First-principles data

diamond cubic Si in Fd-3m, Au on Si's site next to interstitial Mn, charge 0, spin 2, about Cs symmetry, nucleus: Au with 4 Si at 2.33 to 2.47 Å and 1 Mn at 2.54 Å, part of the defect, 2.54 Å from the atom with the most spin / DD-PBE0 on HSE06 geometries (remark: transition-metal guests' couplings missed their lab check; sensitive to the k-mesh; rough, as it's sensitive to the k-mesh; the orbital term is left out, and may be large) / isotropic ¹⁹⁷Au hyperfine coupling a 8.04 MHz / axial ¹⁹⁷Au hyperfine coupling b (A∥ = a + 2b) -2.91 MHz